First-principles data

[LAK on r2SCAN geometries] non-crystalline InGaZnO₄, O atom (bonded to 1 Ga and 2 Zn at 1.80 to 1.98 Å), defect-free, quenched sample 8 (remark: such values missed their lab check; a learned potential made the glass): ¹⁷O quadrupolar coupling constant C_Q = 4.11 MHz
[HSE06 on r2SCAN geometries] amorphous InGaZnO_x (In/Ga/Zn molar ratio 4/2/3), O atom (neighbours In at 2.06 Å (which has 5 O), Zn at 2.07 Å (4 O), In at 2.13 Å (5 O), In at 2.30 Å (6 O); 2.76 Å from the defect) at interstitial H (charge -1; as H on metal; nearest metals Zn at 1.7 Å, Zn at 1.8 Å, In at 2.4 Å, In at 3.2 Å and Ga at 3.2 Å) (remark: such values missed their lab check; a learned potential made the glass; usually not the lowest form at this charge; includes a lasting rearrangement of the glass; the sign means little, as η is near 1): ¹⁷O quadrupolar coupling constant C_Q = 2.18 MHz, EFG asymmetry parameter η = 0.97